Relaxed structures from a DFT study of one Hf atom on free-standing monolayer 1T-TiS2 with two S vacancies, one in each face and as close as they can be

They can include metastable forms and reference structures, such as a clean host or a free molecule. Learned potentials proposed many of the starting structures, and made any amorphous part.

A slab (HfS30Ti16, net moment 2 μB), relaxed in r2SCAN+rVV10:
47
Lattice="13.645 0 0 -6.8225 11.8169 0 0 0 17" pbc="T T F"
S 10.738 2.674 6.741
S 0.94 2.505 6.806
S 7.542 2.488 7.047
S 4.26 2.487 7.1
S -0.848 5.424 7.103
S 5.965 5.413 7.1
S 9.234 5.483 7.074
S -4.271 11.197 7.056
S -0.794 11.299 7.085
S 2.595 5.384 7.223
S -2.515 8.285 7.154
S 0.941 8.299 7.242
S 7.631 8.388 7.306
S 2.667 11.232 7.253
S 4.374 8.472 7.464
Ti -1.049 1.965 7.842
Ti 2.551 1.374 8.241
Ti 9.217 1.591 8.389
Ti 10.971 4.485 8.389
Ti 5.909 1.464 8.541
Ti 0.815 4.36 8.477
Ti 4.417 4.477 8.508
Ti -2.392 10.277 8.504
Ti 7.679 4.402 8.59
Ti -0.836 7.341 8.568
Ti 9.432 7.259 8.613
Ti 0.798 10.334 8.572
Ti 6.003 7.12 8.651
Ti 2.524 7.225 8.707
Ti -5.592 10.159 8.659
Ti 4.038 10.25 8.885
S 11.26 0.717 9.536
S 4.178 0.452 9.845
S -1.005 3.375 9.769
S 7.676 0.539 9.913
S 9.374 3.419 9.906
S 5.906 3.393 9.983
S -2.531 6.334 9.976
S 0.827 6.259 10.024
S -0.826 9.307 9.998
S 1.938 2.735 10.113
S 4.276 6.29 10.077
S 7.712 6.361 10.07
S -4.093 9.288 10.059
S 2.497 9.324 10.195
S 6.311 10.317 10.206
Hf -0.005 1.041 10.259

A slab (HfS30Ti16, net moment 2 μB), relaxed in r2SCAN+rVV10:
47
Lattice="13.645 0 0 -6.8225 11.8169 0 0 0 17" pbc="T T F"
S -3.935 11.348 5.971
S 4.525 2.681 6.406
S 7.59 8.1 6.525
S -2.55 8.362 6.647
S -0.614 11.4 6.645
S 6.101 5.524 6.693
S 7.798 2.603 6.754
S 0.882 8.46 6.844
S 2.46 5.393 6.918
S 9.456 5.399 6.851
S -0.976 5.484 6.888
S 4.254 8.399 6.907
Ti -5.51 10.148 7.179
S 2.826 11.454 7.174
Ti 3.045 1.332 7.355
S 11.29 2.389 7.464
S 1.1 2.542 7.625
S 6.191 11.426 7.769
Ti -2.351 10.394 7.866
Ti 4.502 4.643 7.957
Ti 6.034 1.609 8.086
Ti 9.369 7.37 8.121
Ti -0.948 7.602 8.214
Ti 9.14 1.724 8.317
Ti 7.688 4.575 8.317
Ti 0.601 4.816 8.309
Ti 2.45 7.331 8.293
Ti 5.989 7.344 8.323
Ti 0.898 10.421 8.254
Ti 4.179 10.008 8.434
Ti 10.943 4.586 8.522
Ti -0.644 1.983 9.001
S 4.077 0.632 9.227
S -4.391 9.662 9.22
S 5.827 3.496 9.534
S 4.213 6.264 9.606
S -0.937 9.571 9.571
S 7.594 0.598 9.662
S 7.743 6.541 9.693
S -2.629 6.678 9.699
S 0.763 6.62 9.765
S 2.446 9.35 9.784
S 9.285 3.519 9.867
Hf 7.126 10.717 9.883
S -0.848 3.963 10.079
S 5.545 9.035 10.242
S -0.16 0.912 11.029

A slab (HfS30Ti16, net moment 2 μB), relaxed in r2SCAN+rVV10:
47
Lattice="13.645 0 0 -6.8225 11.8169 0 0 0 17" pbc="T T F"
S 7.255 8.843 6.056
S -3.561 11.456 6.62
Ti -4.279 9.305 6.73
S -2.386 8.179 7.428
S -0.481 11.459 7.501
S 4.299 2.655 7.577
S 7.792 2.593 7.81
S 9.353 5.426 7.777
S 1.006 8.453 7.809
S 0.193 0.494 7.875
S -0.821 5.365 7.876
S 5.995 5.713 7.931
S 11.147 2.525 7.994
S 2.439 5.425 8.031
S 2.796 11.368 8.049
S 4.438 8.608 8.101
Hf 6.675 9.952 8.125
Ti 2.732 1.174 8.359
Ti -2.313 10.394 8.54
Ti 6.037 1.566 9.045
Ti 4.394 4.594 9.117
Ti -4.077 7.24 9.141
Ti -0.867 7.562 9.114
S -4.695 9.569 9.066
Ti 0.812 10.442 9.205
Ti 7.709 4.472 9.293
Ti 9.356 1.55 9.382
Ti -2.586 4.497 9.351
Ti 2.424 7.454 9.38
Ti 0.674 4.775 9.469
Ti -0.959 1.856 9.571
Ti 5.717 7.294 9.718
S 1.488 2.561 9.835
Ti 3.977 10.351 9.809
S 4.058 0.393 10.045
S -1.006 9.529 10.407
S 7.529 0.571 10.637
S 5.87 3.428 10.565
S -2.537 6.609 10.64
S 7.801 6.609 10.598
S 6.117 9.548 10.569
S 9.276 3.553 10.777
S 0.728 6.614 10.817
S 11.19 0.628 10.87
S -1.021 3.757 10.944
S 4.079 6.259 10.868
S 2.304 9.378 10.927

A slab (HfS30Ti16), relaxed in r2SCAN+rVV10:
47
Lattice="13.645 0 0 -6.8225 11.8169 0 0 0 17" pbc="T T F"
S 7.585 2.539 6.741
S 4.285 2.542 6.766
S 0.771 2.67 6.885
S -0.93 11.234 6.932
S 3.755 11.475 6.937
S 5.998 5.4 7.05
S -0.851 5.545 7.014
S 2.613 5.515 6.985
S 0.877 8.413 7.041
S 9.351 5.497 7.098
S -2.682 8.408 7.101
S 4.37 8.338 7.224
S -5.275 11.449 7.196
Hf 12.897 0.751 7.291
S 11.272 2.642 7.284
S 7.586 8.352 7.296
Ti 9.217 1.515 7.914
Ti 2.636 1.736 8.05
Ti 5.934 1.446 8.245
Ti 7.69 4.392 8.429
Ti 4.308 4.488 8.42
Ti 0.937 4.679 8.381
Ti -2.511 4.762 8.501
Ti -0.897 7.416 8.469
Ti 2.521 7.396 8.502
Ti 0.561 10.218 8.481
Ti -2.488 10.292 8.512
Ti 9.394 7.359 8.608
Ti 5.978 7.145 8.689
Ti 4.306 9.983 8.791
Ti 7.592 9.95 8.92
S 7.861 0.484 9.516
S 12.773 0.08 9.617
S 4.041 0.56 9.579
Ti 11.51 2.137 9.63
S 9.425 3.222 9.73
S 2.478 3.363 9.687
S 5.956 3.312 9.753
S 0.825 6.489 9.908
S 2.464 9.411 9.925
S 4.165 6.238 9.972
S 7.714 6.197 10.005
S -2.545 6.528 10.034
S -0.932 9.401 9.992
S -0.779 3.797 10.089
S -4.237 9.365 10.078
S 5.886 9.008 10.259

A slab (HfS30Ti16, net moment 4 μB), relaxed in r2SCAN+rVV10:
47
Lattice="13.645 0 0 -6.8225 11.8169 0 0 0 17" pbc="T T F"
S 0.762 2.786 6.279
S 10.48 2.779 6.439
S -1.056 5.604 6.817
S 2.635 5.443 6.947
Ti 12.487 1.945 7.104
S 7.194 2.501 7.13
S 4.414 8.346 7.131
S 0.879 8.448 7.061
S 5.848 5.428 7.25
S 9.057 5.623 7.162
S 2.828 11.377 7.197
S -2.674 8.564 7.422
S -0.965 11.186 7.454
S 7.713 8.639 7.598
S 3.752 1.945 7.848
S 6.344 11.638 7.798
Ti 9.024 1.685 8.104
Ti 0.753 4.7 8.101
Ti 10.827 4.536 8.166
Ti -0.853 7.303 8.429
Ti 2.531 7.379 8.426
Ti 4.358 10.089 8.545
Ti 1.107 10.326 8.532
Hf 1.272 1.745 8.551
Ti 4.105 4.455 8.605
Ti 7.43 4.482 8.708
Ti 5.967 7.281 8.759
Ti 9.38 7.372 8.826
Ti 6.013 1.221 8.855
S -0.931 2.998 9.138
Ti -2.176 10.066 9.191
Ti 7.655 10.189 9.355
S 9.414 3.352 9.701
S 0.803 6.393 9.79
S 8 0.529 9.922
S -2.483 6.173 9.872
S 2.093 3.712 9.963
S 4.126 6.348 10.021
S 2.672 9.311 9.967
Ti 3.619 1.918 10.21
S 5.679 3.347 10.157
S 7.633 6.305 10.195
S -0.491 9.084 10.176
S 5.822 9.316 10.344
S -4.121 9.206 10.411
S 1.648 0.39 10.519
S 4.927 0.089 10.721

A slab (HfS30Ti16, net moment 4 μB), relaxed in r2SCAN+rVV10:
47
Lattice="13.645 0 0 -6.8225 11.8169 0 0 0 17" pbc="T T F"
S 10.621 2.735 6.546
S 1.432 1.796 6.645
S -0.722 5.131 6.915
S 4.248 8.326 6.921
S 0.814 8.37 6.928
S 2.457 11.388 6.917
S 7.373 2.68 6.964
S 9.273 5.632 7.048
S 2.557 5.321 7.1
S 5.901 5.526 7.112
Ti -0.843 2.525 7.214
S 4.32 2.503 7.227
S -2.542 8.514 7.222
S -1.06 11.328 7.23
S 12.218 0.143 7.358
S 7.794 8.86 7.395
Hf -6.015 11.362 7.357
Ti 9.008 1.721 8.076
Ti 10.935 4.451 8.28
Ti -0.736 7.255 8.349
Ti 4.062 10.119 8.275
Ti 0.875 10.4 8.319
Ti 2.456 7.38 8.378
Ti 4.278 4.51 8.625
Ti 0.936 4.595 8.627
Ti 7.572 4.703 8.56
Ti -3.967 7.323 8.625
Ti 5.726 7.375 8.577
Ti 5.92 1.54 8.653
Ti 2.812 1.648 8.785
Ti -2.234 10.155 8.947
S -0.857 3.041 9.4
S -5.551 11.759 9.626
S 9.39 3.389 9.708
Ti 7.76 9.393 9.683
S 7.837 0.557 9.765
S 2.457 9.398 9.777
S -2.392 6.208 9.867
S 7.649 6.714 9.937
S 6.025 3.57 10.017
S 0.849 6.43 9.95
S 4.148 6.479 9.991
S -0.555 9.215 9.998
S 4.369 0.482 10.115
S 2.498 3.492 10.072
S 5.496 9.481 10.054
S -3.743 9.069 10.454

A slab (HfS30Ti16, net moment 2 μB), relaxed in r2SCAN+rVV10:
47
Lattice="13.645 0 0 -6.8225 11.8169 0 0 0 17" pbc="T T F"
S 0.582 1.038 6.691
S 2.57 5.487 6.811
S 0.907 8.484 6.807
S 4.077 2.352 6.865
S -0.791 5.39 6.881
S 6.031 5.486 6.868
S 4.57 8.896 6.876
S 2.546 11.508 6.943
S 11.143 2.403 7.038
S 7.638 2.581 6.963
S 9.458 5.448 7.041
S -0.96 11.332 6.97
S -2.498 8.457 7.054
S 7.981 8.627 7.326
Hf 6.623 10.613 7.501
Ti 4.268 4.472 8.17
Ti 2.588 7.512 8.197
Ti 5.937 1.526 8.288
Ti -0.653 7.385 8.27
Ti 5.864 7.364 8.268
Ti 0.844 10.438 8.262
Ti 2.497 1.472 8.378
Ti 9.247 1.64 8.445
Ti -2.457 4.468 8.353
Ti 7.696 4.527 8.422
Ti 0.922 4.752 8.358
Ti 12.615 1.502 8.584
Ti -3.875 7.28 8.551
Ti 3.856 10.545 8.594
Ti -2.205 10.156 8.655
S -5.923 11.679 9.49
S 2.501 3.399 9.591
S 4.257 6.417 9.641
S 4.131 0.471 9.679
S -0.661 3.441 9.725
S 5.887 3.511 9.686
Ti 7.884 9.12 9.658
S 5.643 9.436 9.746
S 7.559 0.58 9.771
S 9.377 3.561 9.829
S 1.024 6.505 9.763
S 7.683 6.646 9.827
S 2.405 9.338 9.821
S 10.962 0.617 9.948
S -2.271 6.283 9.885
S -0.553 9.284 9.869
S -3.608 9.117 10.309

A slab (S30Ti16, net moment 2 μB), relaxed in r2SCAN+rVV10:
46
Lattice="13.645 0 0 -6.8225 11.8169 0 0 0 17" pbc="T T F"
S 4.403 2.546 6.563
S 7.75 8.253 6.609
S -0.819 11.361 6.639
S 7.727 2.461 6.715
S 11.058 2.465 6.739
S 9.426 5.345 6.684
S -0.801 5.361 6.687
S 2.609 5.429 6.655
S 6.013 5.451 6.654
S -2.507 8.328 6.661
S 0.863 8.354 6.68
S -4.393 11.354 6.748
S 4.252 8.43 6.751
S 2.639 11.275 6.764
S 0.82 2.376 6.851
Ti 2.807 1.663 7.844
Ti 0.943 4.304 8.026
Ti -5.687 9.949 8.028
Ti -2.471 10.359 8.044
Ti 6.092 1.493 8.131
Ti 9.486 1.456 8.051
Ti -2.436 4.345 8.055
Ti 4.317 4.524 8.116
Ti 7.601 4.481 8.056
Ti -4.117 7.194 8.07
Ti 2.486 7.282 8.099
Ti -0.812 7.363 8.057
Ti 5.954 7.386 8.123
Ti 0.747 10.34 8.105
Ti 3.99 10.158 8.313
S 6.081 9.566 9.339
S 4.216 0.539 9.416
S 7.656 0.479 9.527
S 2.641 3.39 9.467
S 6.007 3.465 9.513
S -2.513 6.387 9.518
S 0.875 6.387 9.509
S 4.271 6.426 9.543
S 7.702 6.384 9.493
S -4.181 9.267 9.51
S -0.88 9.324 9.507
S 9.371 3.455 9.611
S 2.443 9.264 9.632
S 11.066 0.354 9.655
S -0.722 3.618 9.722
Ti 11.202 2.431 10.437
